Calculated properties

| Compound | Space group | Case | Theory | Remark | Substitution energy E_sub [eV] |
|---|---|---|---|---|---|
| tetragonal ZnAl₂Te₄ | P4̄2m | point defect Ga_{Al}, substitution level 1/8 | vdW-DF-cx | doubtful: it includes the strain energy of another functional's geometry | 0.34 |
| monoclinic Fe₃Ni₄Al | C2/m | point defect Cu_{Al}, substitution level 1/4 | PET-OMat-S (machine-learned potential) | - | 1.22 |
| hexagonal YSi₂ | P6/mmm | point defect Ge_{Si}, substitution level 1/16 | PET-MAD-S 1.6 (machine-learned potential) | - | 0.04 |
| rhombohedral ZrTaC₂ | R3̄m | vanadium dopant on a Zr site, substitution level 1/8 | HSE06 hybrid DFT | - | 1.91 |
| tetragonal Pd₃Ge | I4/mcm | point defect Li_{Pd} (13-fold site), substitution level 1/24 | HSE06 hybrid DFT | - | -0.23 |
| rhombohedral Sc₄Ru₂ZnGa | R3̄m | point defect Al_{Zn}, substitution level 1/4 | r2SCAN meta-GGA | - | -0.18 |
| trigonal Mo₂C | P3̄1m | point defect Co_{Mo}, substitution level 1/18 | r2SCAN+rVV10 | - | 1.14 |
| Ni6CuGe | P-6m2 | Fe substituting for Ni (site 1 of 2), 1 in 18 | r2SCAN meta-GGA | doubtful: it includes the strain energy of another functional's geometry | -0.10 |
| CaZrTi2O7 | C2 | P substituting for O (site 3 of 4), 1 in 21 | r2SCAN+D3(BJ)-ATM | doubtful: it includes the strain energy of another functional's geometry | 6.16 |
| B2 NiMn | - | point defect Al_{Mn}, substitution level 1/16 | SevenNet-l3i5 (machine-learned potential) | - | -1.05 |
| NaCl-type CdSe | - | point defect Zr_{Cd}, substitution level 1/27 | vdW-DF2 | doubtful: it includes the strain energy of another functional's geometry | -2.82 |
| wurtzite BP | P63mc | Sb substituting for B, 1 in 36 | r2SCAN+D3(BJ)-ATM | doubtful | 6.98 |
| monoclinic ordered TaWSe₃.₅Te₀.₅ | Pm | point defect Fe_{Ta} (next to 5 Se and 1 Te), substitution level 1/4 | DFT-LDA | doubtful: it includes the strain energy of another functional's geometry | 1.94 |
| SrPt2Zn3 | P6/mmm | La substituting for Sr, 1 in 6 | optB86b-vdW | doubtful: it includes the strain energy of another functional's geometry | -0.53 |
| tetragonal MgAl₂O₄ | I4₁/amd | point defect Pd_{Mg}, substitution level 1/4 | r2SCAN meta-GGA | - | 7.64 |
| Ca2Ag3AlSn4 | C222 | Ge substituting for Sn (site 3 of 3), 1 in 12 | r2SCAN meta-GGA | - | -0.06 |